At the PBEsol ΔSCF on HSE06 geometries level, an Al atom (bonded to 5 O at 1.78 to 1.96 Å; bonded to the added O; 1.7 Å into the amorphous Al2O3 from the interface at the Ga face (0001) of Al0.25Ga0.75N) at a Ga dangling bond (backed by three N) with added OH (charge 0; 0.3 Å into the amorphous Al2O3 from the interface at the Ga face (0001) of Al0.25Ga0.75N) in a stack of (0001) Al0.25Ga0.75N capped with Al2O3 (remark: atoms' shifts narrowly missed their lab check; one small model of the interface; the glass has partly ordered; the frozen core made Al's shifts 12% off in test molecules) shows a core-level Al 2p binding-energy shift (relative to the same atom without the defect) of -0.08 eV, an initial-state part of the Al 2p shift (relative to the same atom without the defect) of -0.08 eV and a final-state (screening) part of the Al 2p shift (relative to the same atom without the defect) of 0.00 eV.
At the r2SCAN ΔSCF level, La on Al's site next to interstitial O in α-Al2O3 in R-3c (charge -2, atom: Al with 6 O at 1.86 to 1.92 Å, 3.3 Å from the defect) (remark: such values missed their lab check, which had only other elements) shows a core-level Al 2p binding-energy shift (relative to the perfect crystal) of -0.96 eV, an initial-state part of the Al 2p shift (relative to the perfect crystal) of -0.95 eV and a final-state (screening) part of the Al 2p shift (relative to the perfect crystal) of -0.01 eV.